twofold-coordinated O with a dangling bond (bonded to two Hf) near the a-HfO2/monolayer-MoS2 interface, z = 1.5 Å into amorphous HfO2, with z = 0 at interface 2 | r²SCAN+rVV10 (remark: one site in one model; shallow levels aren't counted) | stable charge state with the Fermi level at the VBM of monolayer MoS2: 0.00 e | stable charge state with the Fermi level at the conduction band minimum of monolayer MoS2: -1 e